DFT results

PBEsol predicts that Ca(Sr) (4-fold site) in Sr-Mg compound Sr₃Mg₂ in P4/mbm (1 out of 18) has a substitution energy of 0.02 eV. optB88-vdW predicts that neutral Bᵢ in Ta₂CN in P6̄m2 (32-atom cell, chemical potentials of the pure elements) (remark: doubtful: it includes the strain energy of another functional's geometry) has a defect formation energy of -1.26 eV. PBEsol gives the (0 0 1) face of aluminum molybdenum oxide (Al₂MoO₆) in P4₂/mnm (12.9 Å thick layer) an electron affinity of 3.98 eV. r²SCAN predicts that the (0001) face of Mn-Pt compound MnPt₃ in P6₃/mmc (4.5 Å thick layer) has a net moment of 1.29 μB/atom. r²SCAN gives Y4BiTe2S in Imma (remark: doubtful: the cell and its end members may not have kept one structure) an energy of mixing from Y4BiTe3 and Y4BiS3 in the Cmmm structure of 84.50 meV/atom. rVV10 gives Na(Hf) in CdI2-type HfTe₂ (1 out of 9) a substitution energy of 1.90 eV. r²SCAN gives neutral V(Ca) in calcium nickel silicide (Ca₃Ni₄Si₄) in I4̄3m (33 atoms per supercell) a mean outward shift of the defect site's first shell of neighbours of -0.095 Å and a largest shift of a host atom of 0.177 Å. HSE06 predicts that Mg7CdRh4 in Imma (far pair) (remark: doubtful: it includes the strain energy of another functional's geometry) has an interaction energy of the pair (negative for attraction) of 0.013 eV. HSE06 gives the (100) surface of ZrNbNO3 in P21 (5.0 Å film) a surface energy of 1.12 J/m2. r²SCAN+SOC gives Al(Si) (next to 2 Nb, 9 Si and 3 W) in niobium tungsten silicide (Nb₂WSi₆) in C222 (2.08% Al doping) a density of states within about 0.4 eV of the Fermi level of 0.293 states/eV per atom. r²SCAN predicts that the (0001) face of Rh-Cu compound RhCu₂ in P3̄m1 (18.8 Å thick layer) has a work function of 4.99 eV. vdW-DF2 gives the Pt-Ag compound Pt₃Ag₅ in R3̄m a density of states within about 0.4 eV of the Fermi level of 0.409 states/eV per atom.